Simulation summary

compound	system	theory	remark	result
Mo substituting for one Cu atom at a depth of 3.6 Å in Cu(100)	-	r²SCAN+rVV10 on rescaled rev-vdW-DF2 geometries	the same calculation in rev-vdW-DF2 missed its lab check on pure metals	substitution energy of Mo for Cu relative to bulk Mo and bulk Cu 1.98 eV; segregation energy relative to the equivalent site 5.4 Å below the surface (negative if this site is favored) 0.12 eV
F-substituted hexagonal MoSi₂(10-11) (one Mo site, 1.2 Å below the Si-terminated surface)	F moves off-site on relaxation	BEEF-vdW on rescaled rev-vdW-DF2 geometries	the same calculation in rev-vdW-DF2 missed its lab check on pure metals; metastable, as the impurity lies lower away from the site	F_Mo defect formation energy with chemical potentials fixed by gas-phase HF minus ½ H₂ for F and the elemental solid for Mo 1.61 eV; segregation energy relative to the equivalent site 4.6 Å below the surface (negative if this site is favored) -2.33 eV
Ta in place of one Pt atom 4.6 Å below the Pt(111) surface	-	rev-vdW-DF2	this method missed its lab check on pure metals	substitution energy of Ta for Pt relative to bulk Ta and bulk Pt -3.63 eV
Br_Ir defect 3.5 Å beneath the Si-terminated (011) surface of IrSi	axis convention b < a < c	r²SCAN+rVV10 on rescaled rev-vdW-DF2 geometries	the same calculation in rev-vdW-DF2 missed its lab check on pure metals; a whole plane shifted sideways, so it may depend on the slab's size; metastable, as a structure with a displaced host atom lies lower	Br_Ir defect formation energy with chemical potentials fixed by gas-phase HBr minus ½ H₂ for Br and the elemental solid for Ir 4.45 eV
substitutional Ir at the Sc site 4.9 Å below the Al/Sc-terminated Al₃Sc(111) surface	-	RPBE on rescaled rev-vdW-DF2 geometries	the same calculation in rev-vdW-DF2 missed its lab check on pure metals	substitution energy of Ir for Sc relative to bulk Ir and bulk Sc 1.17 eV
Ge substituting for one Ru atom at a depth of 4.6 Å in Ru(10-10)	-	RPBE on rescaled rev-vdW-DF2 geometries	the same calculation in rev-vdW-DF2 missed its lab check on pure metals	substitution energy of Ge for Ru relative to bulk Ge and bulk Ru 0.30 eV
In substituting for one Al atom at a depth of 4.7 Å in Al-terminated θ-CuAl₂(001)	-	RPBE on rescaled rev-vdW-DF2 geometries	the same calculation in rev-vdW-DF2 missed its lab check on pure metals	reaction energy of In-for-Al substitution by InH₃ gas, with 3/2 H₂(g) and solid Al as by-products -1.00 eV
As_Rh in RhSi(011) (structure type MnP, Si termination, depth 3.3 Å)	axis convention b < a < c	BEEF-vdW on rescaled rev-vdW-DF2 geometries	the same calculation in rev-vdW-DF2 missed its lab check on pure metals; a whole plane shifted sideways, so it may depend on the slab's size	reaction energy of As-for-Rh substitution by AsH₃ gas, with 3/2 H₂(g) and solid Rh as by-products 2.43 eV